Simulation summary

LDA predicts that PbTiCl₆ in Pmma has a near-Fermi-level density of states (DOS, window half-width ≈ 0.4 eV) of 0.645 states/eV per atom, a spin polarization near the Fermi level of 15.74 % and a largest atomic spin magnetic moment of 0.231 μB.
LDA predicts that Rb₄FeSbCl₁₂ in P4/mmm (-3% (001) biaxial strain, out-of-plane dimension fixed) has a near-Fermi-level density of states (DOS, window half-width ≈ 0.4 eV) of 0.284 states/eV per atom, a spin polarization near the Fermi level of 10.57 % and a largest atomic spin magnetic moment of 3.809 μB.
WC gives H₂MnFeO₄ in Pmc2₁ a near-Fermi-level density of states (DOS, window half-width ≈ 0.4 eV) of 0.300 states/eV per atom, a spin polarization near the Fermi level of -96.75 % and a largest atomic spin magnetic moment of 3.709 μB.
PBE gives ordered TiNbSi₁.₂₅Ge₀.₇₅ in Pm (uniaxial strain ∥ [100]: +0.75%) a near-Fermi-level density of states (DOS, window half-width ≈ 0.4 eV) of 0.548 states/eV per atom.
PBE predicts that W₃P in I-42m has a near-Fermi-level density of states (DOS, window half-width ≈ 0.4 eV) of 0.598 states/eV per atom.
PBEsol predicts that SnCdO2 in P4mm (remark: doubtful: the average over energy may be far from the value at the Fermi level itself, and can even change the other way) has a near-Fermi-level density of states (DOS, window half-width ≈ 0.4 eV) of 0.305 states/eV per atom.
PBEsol predicts that In₄SbAlN₆ in P3m1 (at the lattice parameters of In₄GaAlN₆) has a near-Fermi-level density of states (DOS, window half-width ≈ 0.4 eV) of 0.166 states/eV per atom.
rSCAN predicts that TiHf₂NbO₈ in Cmm2 has a near-Fermi-level density of states (DOS, window half-width ≈ 0.4 eV) of 0.262 states/eV per atom, a spin polarization near the Fermi level of 76.22 % and a largest atomic spin magnetic moment of 0.599 μB.
PBEsol predicts that Zr₃Mn₈Si in P3m1 (uniaxial strain ∥ [0001]: -1.2%) has a near-Fermi-level density of states (DOS, window half-width ≈ 0.4 eV) of 1.221 states/eV per atom, a spin polarization near the Fermi level of 1.43 %, a largest atomic spin magnetic moment of 0.541 μB, an E(ε) − E(0) of 1.341 meV/atom and a σ_uniaxial (tensile > 0) of -2.482 GPa.
revPBE predicts that Hf3NbO8 in I-42m (remark: doubtful) has a near-Fermi-level density of states (DOS, window half-width ≈ 0.4 eV) of 0.340 states/eV per atom.
PBEsol predicts that NdNiPdAl₃ in P6₃/mmc ((0001) in-plane biaxial strain of -1.5%) (remark: doubtful) has a near-Fermi-level density of states (DOS, window half-width ≈ 0.4 eV) of 1.685 states/eV per atom, a spin polarization near the Fermi level of 66.34 % and an E(ε) − E(0) of 27.11 meV/atom.
PBE predicts that Ge₂BiGa₃S₈ in C222 has a near-Fermi-level density of states (DOS, window half-width ≈ 0.4 eV) of 0.173 states/eV per atom.
LDA predicts that KNi2Hg9 in P6/mmm has a near-Fermi-level density of states (DOS, window half-width ≈ 0.4 eV) of 0.465 states/eV per atom.
r2SCAN predicts that HfTi₂W₃N₆ in P3m1 ((0001) in-plane biaxial strain of +2%) has a near-Fermi-level density of states (DOS, window half-width ≈ 0.4 eV) of 0.385 states/eV per atom, an E(ε) − E(0) of 14.81 meV/atom and a mean in-plane stress (negative in compression) of 11.38 GPa.
rVV10 predicts that In₈WSSe₆ in P3m1 (under 1.5 GPa) has a near-Fermi-level density of states (DOS, window half-width ≈ 0.4 eV) of 0.320 states/eV per atom.
PBE predicts that Ta₃C₂Si in P6₃/mmc (-1.5% (0001) biaxial strain, out-of-plane dimension fixed) has a near-Fermi-level density of states (DOS, window half-width ≈ 0.4 eV) of 0.428 states/eV per atom.
PBE predicts that Ca₃NiReSe₇ in I4mm (under 1.5 GPa) has a near-Fermi-level density of states (DOS, window half-width ≈ 0.4 eV) of 0.554 states/eV per atom.
PBE gives Mg10GaBi in C2 (remark: doubtful: the k-mesh, or the interpolation on it, may be too coarse) a near-Fermi-level density of states (DOS, window half-width ≈ 0.4 eV) of 0.427 states/eV per atom.
PBEsol predicts that ordered W₀.₅Mo₀.₅N in Pmma (remark: doubtful: the cells may differ in a second way, such as a distortion that only some of them made, so their differences needn't come from the stated change) has a near-Fermi-level density of states (DOS, window half-width ≈ 0.4 eV) of 0.430 states/eV per atom.
LDA predicts that TiTaNbCo₉ in P4mm ((110) in-plane biaxial strain of +3%) has a near-Fermi-level density of states (DOS, window half-width ≈ 0.4 eV) of 1.246 states/eV per atom.
PBE predicts that V₆As₅P in P-62m (under 1.5 GPa) has a near-Fermi-level density of states (DOS, window half-width ≈ 0.4 eV) of 0.685 states/eV per atom.
rev-vdW-DF2 predicts that ordered WZrSe₀.₅Te₃.₅ in Pm (at the lattice parameters of W₂Mo₂SeTe₇) has a near-Fermi-level density of states (DOS, window half-width ≈ 0.4 eV) of 0.719 states/eV per atom.
vdW-DF-cx predicts that NbMo2ReS8 in P-6m2 has a near-Fermi-level density of states (DOS, window half-width ≈ 0.4 eV) of 0.404 states/eV per atom, a spin polarization near the Fermi level of 7.45 % and a largest atomic spin magnetic moment of 0.321 μB.
rev-vdW-DF2 predicts that InBN₂ in Cm (under 12 GPa) has a near-Fermi-level density of states (DOS, window half-width ≈ 0.4 eV) of 0.084 states/eV per atom.
PBE gives RuCo₄Si₁₀ in R-3m a near-Fermi-level density of states (DOS, window half-width ≈ 0.4 eV) of 0.373 states/eV per atom.
LDA predicts that FeNiO₂ in C2/m (uniaxial strain ∥ [010]: -1%) (remark: doubtful: the average over energy may be far from the value at the Fermi level itself, and can even change the other way) has a near-Fermi-level density of states (DOS, window half-width ≈ 0.4 eV) of 0.790 states/eV per atom.
r2SCAN predicts that TiVC₂ in Imma has a near-Fermi-level density of states (DOS, window half-width ≈ 0.4 eV) of 0.406 states/eV per atom.
PBE+D3(BJ) predicts that ordered W₀.₅Mo₀.₅STe in Pm (uniaxial strain ∥ [010]: -1.6%) has a near-Fermi-level density of states (DOS, window half-width ≈ 0.4 eV) of 0.328 states/eV per atom, an E(ε) − E(0) of 2.340 meV/atom and a σ_uniaxial (tensile > 0) of -1.875 GPa.
rVV10 predicts that WTi3Se4Te4 in P3m1 (on the lattice of WMo3Se4Te4) has a near-Fermi-level density of states (DOS, window half-width ≈ 0.4 eV) of 0.651 states/eV per atom.
PBEsol predicts that Pt₅Pd₃Si₈ in Pm (under 1.5 GPa) has a near-Fermi-level density of states (DOS, window half-width ≈ 0.4 eV) of 0.252 states/eV per atom.
PBE predicts that TiW₂NbS₈ in P3m1 ((0001) in-plane biaxial strain of +1%) has a near-Fermi-level density of states (DOS, window half-width ≈ 0.4 eV) of 0.298 states/eV per atom.
r2SCAN predicts that ordered Sn₀.₂₅Si₀.₇₅ in P2₁/m has a near-Fermi-level density of states (DOS, window half-width ≈ 0.4 eV) of 0.093 states/eV per atom.